formula & space group & theory & ΔH$_f$ [eV/atom] & measured \\
\hline
RhOF & Pmn2$_1$ & DFT (r2SCAN) & -1.29 & - \\
ScO & Fm-3m & DFT (PBE) & -2.88 & - \\
BaAg2S2 & P-3m1 & r2SCAN+rVV10 & -1.05 & - \\
intermetallic V$_9$Pt & R$\bar{3}$m & DFT (PBE) & -0.17 & - \\
barium lutetium copper oxide (Ba$_2$LuCu$_3$O$_6$) & P4/mmm & DFT (r2SCAN) & -2.11 & - \\
α-GaAsO$_4$ & - & DFT (r2SCAN) & -1.63 & formation enthalpy = -1.739 eV/atom (298 K) \\
ordered Cs$_{0.5}$Li$_{0.5}$YO$_2$ & P2/m & DFT (r2SCAN) & -2.97 & - \\
NaLaSiSe$_4$ & Ama2 & DFT (r2SCAN) & -1.41 & - \\
CdSe & Fm-3m & DFT (PBE) & -0.48 & CdSe (P63mc): formation enthalpy = -32.6 kcal/mol, or -0.707 eV/atom (300 K) \\
RbNaThF6 & P-3 & DFT (r2SCAN) & -3.87 & - \\
zirconium niobium tin antimonide (ZrNbSnSb) & P2$_1$ & DFT (r2SCAN) & -0.43 & - \\
strontium nickel germanide (SrNi$_2$Ge$_2$) & I4/mmm & DFT (r2SCAN) & -0.52 & - \\